First-principles data

formula, space group, case, method, remark, electronic DOS in a window of about ±0.2 eV centered on the Fermi energy [states/eV per atom]
(110)-oriented Al surface, I4/mmm, film thickness 22.0 Å, GGA-PBEsol, doubtful, 0.481
(100)-oriented NiPt2W surface, I4/mmm, film thickness 9.5 Å, rev-vdW-DF2, -, 0.749
(11-20)-oriented NTi2 surface, P-31m, film thickness 10.2 Å, r²SCAN, -, 0.955
(110)-oriented S3SeSnTi surface, Imm2, film thickness 5.0 Å, r²SCAN, -, 0.245